When the reaction [C4H12NSi]* + Ru(tmm)(CO)3 → [C4H12NSi]Ru(tmm)(CO)2* + CO (Ru(tmm)(CO)3 = tricarbonyl(trimethylenemethane)ruthenium) at a full inhibitor layer of bis(dimethylamino)dimethylsilane (bound by SiMe2(NMe2)2 + H* → SiC4H12N* + C2H7N; 0.7 per nm²) on SiOCH, modeled as methylated amorphous SiO₂ with 2.8 Si-CH₃ and 1.4 OH per nm² (supercell area 1.45 nm², p_gas = 10 Pa) is calculated with transition-state theory on optB88-vdW//r2SCAN+rVV10 (remark: not checked against measurements; an unconfirmed saddle; one patch of a glass that a learned potential made; the slab may have a lower form; with estimated vibrations), the Arrhenius activation energy Ea with the adsorbed state as initial state, T = 250 °C is 1.95 eV, the log10(k/s⁻¹) from the adsorbed state at 250 °C is -5.7, the log10 of the reverse rate constant in s⁻¹ at 250 °C is 5.3 and the log10 of the reaction probability at 250 °C is -16.7.
When the reaction [C4H4N]* + HfCp(NMe2)3 → NMe2* + [C4H4N]Hf(C5H5)(NMe2)2 (HfCp(NMe2)3 = (cyclopentadienyl)tris(dimethylamido)hafnium) at a full inhibitor layer of pyrrole (bound by pyrrole + OH* → C4H4N* + H2O; 3.3 per nm²), less one molecule per cell, on non-crystalline HfO₂ with 6.7 surface OH groups per square nanometer (supercell area 1.19 nm², p_gas = 10 Pa) is calculated with transition-state theory on HSE06-D3(BJ)//r2SCAN+rVV10 (remark: not checked against measurements; from a constrained structure, not a true saddle; one patch of a glass that a learned potential made; with estimated vibrations), the Arrhenius activation energy Ea with the adsorbed state as initial state, T = 250 °C is 1.36 eV, the log10(k/s⁻¹) from the adsorbed state at 250 °C is -2.7, the log10 of the reverse rate constant in s⁻¹ at 250 °C is 1.3 and the log10 of the reaction probability at 250 °C is -7.5.
When the reaction O-H* + Hf(NO3)4 → O-Hf(NO3)3* + HNO3 on O-covered TiN(111) (1 ML O in the sites the next N layer would occupy), 1/3 of the O carrying H (supercell area 0.93 nm², p_gas = 10 Pa) is calculated with transition-state theory on optB88-vdW//r2SCAN+rVV10 (remark: r2SCAN+rVV10 missed its lab check on sticking probabilities; a lower path may exist; includes a rearrangement of the surface), the Arrhenius activation energy Ea with the adsorbed state as initial state, T = 250 °C is 1.37 eV and the log10(k/s⁻¹) from the adsorbed state at 250 °C is 0.5.
We ran transition-state theory on r2SCAN+rVV10 on the reaction Ru(dmpd)2 → C14H21Ru* + H* (by C-H scission; Ru(dmpd)2 = bis(2,4-dimethylpentadienyl)ruthenium) at a full inhibitor layer of butanethiol (bound by BuSH → C4H9S* + ½ H2; 5.7 per nm²), less one molecule per cell, on bare Ru(0001) (1.57 nm² cell, gas at 10 Pa) (remark: not checked against measurements; an unconfirmed saddle; with estimated vibrations) and found that its Arrhenius activation energy Ea with the adsorbed state as initial state, T = 250 °C is 2.88 eV, its log10 of the prefactor of the reaction from the adsorbed state in s⁻¹ at 250 °C is 12.3, its log10(k/s⁻¹) from the adsorbed state at 250 °C is -15.4 and its log10 of the reaction probability at 250 °C is -28.9.
When the reaction Ru(dmbd)(CO)3 → Ru(CO)3* + dmbd* (Ru(dmbd)(CO)3 = tricarbonyl(2,3-dimethylbutadiene)ruthenium) on bare Mo(110) slab (supercell area 1.12 nm², p_gas = 10 Pa) is calculated with transition-state theory on r2SCAN+rVV10 (remark: this method missed its lab check on sticking probabilities; from a constrained structure, not a true saddle; with estimated vibrations), the Arrhenius activation energy Ea with the adsorbed state as initial state, T = 250 °C is 0.91 eV, the log10 of the prefactor of the reaction from the adsorbed state in s⁻¹ at 250 °C is 12.9, the log10(k/s⁻¹) from the adsorbed state at 250 °C is 4.2, the log10 of the reverse rate constant in s⁻¹ at 250 °C is -1.7 and the log10 of the reaction probability at 250 °C is 0.0.
We ran transition-state theory on rev-vdW-DF2//r2SCAN+rVV10 on the reaction HfCp(NMe2)3 → C11H22HfN3* + H* (by C-H scission; HfCp(NMe2)3 = (cyclopentadienyl)tris(dimethylamido)hafnium) at a full inhibitor layer of HCOOH (bound by HCOOH → CHO2* + ½ H2; 7.4 per nm²), less one molecule per cell, on bare W(110) slab (supercell area 1.48 nm², p_gas = 10 Pa) (remark: not checked against measurements; with estimated vibrations) and found that its Arrhenius activation energy Ea with the adsorbed state as initial state, T = 250 °C is 0.85 eV, its log10(k/s⁻¹) from the adsorbed state at 250 °C is 0.1 and its log10 of the reaction probability at 250 °C is -11.9.
When the reaction O-H* + HfCl4 → O-HfCl3* + HCl at a full inhibitor layer of bis(dimethylamino)dimethylsilane (bound by SiMe2(NMe2)2 + H* → SiC4H12N* + C2H7N; 2.0 per nm²) on amorphous TiO2 with 4.1 OH per nm² (1.46 nm² cell, gas at 10 Pa) is calculated with transition-state theory on HSE06-D3(BJ)//r2SCAN+rVV10 (remark: not checked against measurements; from a constrained structure, not a true saddle; one patch of a glass that a learned potential made; the products lie above the transition state; with estimated vibrations), the Arrhenius activation energy Ea with the adsorbed state as initial state, T = 250 °C is 0.65 eV, the log10(k/s⁻¹) from the adsorbed state at 250 °C is 6.8 and the log10 of the reaction probability at 250 °C is 0.0.
When the reaction [C3H7O]* + MoCl5 → Cl* + [C3H7O]MoCl4 at a full inhibitor layer of isopropanol (bound by iPrOH + OH* → C3H7O* + H2O; 3.6 per nm²), less one molecule per cell, on non-crystalline Al₂O₃ with 7.2 surface OH groups per square nanometer (supercell area 1.11 nm², p_gas = 10 Pa) is calculated with transition-state theory on r2SCAN+rVV10 (remark: not checked against measurements; an unconfirmed saddle; one patch of a glass that a learned potential made; the slab has a lower form; with estimated vibrations), the Arrhenius activation energy Ea with the adsorbed state as initial state, T = 400 °C is 0.20 eV, the log10 of the prefactor of the reaction from the adsorbed state in s⁻¹ at 400 °C is 13.2, the log10(k/s⁻¹) from the adsorbed state at 400 °C is 11.7, the log10 of the reverse rate constant in s⁻¹ at 400 °C is 7.5 and the log10 of the reaction probability at 400 °C is -0.9.
When the reaction Mo(MeCp)(CO)2(NO) → Mo(MeCp)(CO)(NO)* + CO (Mo(MeCp)(CO)2(NO) = dicarbonyl(methylcyclopentadienyl)(nitrosyl)molybdenum) on amorphous Si3N4 with 4.3 NH2 and 4.3 NH per nm² (1.16 nm² cell, gas at 10 Pa) is calculated with transition-state theory on ωB97M-V//r2SCAN+rVV10 (remark: r2SCAN+rVV10 missed its lab check on sticking probabilities; its edge-sharing tetrahedra may be unusually reactive; one patch of a glass that a learned potential made; the slab has a lower form), the Arrhenius activation energy Ea with the adsorbed state as initial state, T = 250 °C is 1.15 eV, the log10(k/s⁻¹) from the adsorbed state at 250 °C is 1.5, the log10 of the reverse rate constant in s⁻¹ at 250 °C is 4.8 and the log10 of the reaction probability at 250 °C is -8.3.
We ran transition-state theory on optB88-vdW//r2SCAN+rVV10 on the reaction [CH3S]* + HfCl4 → Cl* + [CH3S]HfCl3 at a full inhibitor layer of methanethiol (bound by MeSH → CH3S* + ½ H2; 6.1 per nm²) on bare Cu(111) slab (supercell area 1.48 nm², p_gas = 10 Pa) (remark: not checked against measurements; from a constrained structure, not a true saddle; with estimated vibrations) and found that its Arrhenius activation energy Ea with the adsorbed state as initial state, T = 250 °C is 0.60 eV, its log10(k/s⁻¹) from the adsorbed state at 250 °C is 7.4 and its log10 of the reaction probability at 250 °C is -6.4.
When the reaction Mo(PhEt)2 → Mo(PhEt)* + PhEt (Mo(PhEt)2 = bis(ethylbenzene)molybdenum) on AlN(0001) with 3/4 ML NH₂ and 1/4 ML NH₃ on the top-layer Al atoms (supercell area 1.00 nm², p_gas = 10 Pa) is calculated with transition-state theory on rev-vdW-DF2//r2SCAN+rVV10 (remark: this method missed its lab check on sticking probabilities; a lower path may exist; from a constrained structure, not a true saddle; the polar slab has an unscreened field; with estimated vibrations), the Arrhenius activation energy Ea with the adsorbed state as initial state, T = 250 °C is 1.50 eV and the log10(k/s⁻¹) from the adsorbed state at 250 °C is -3.3.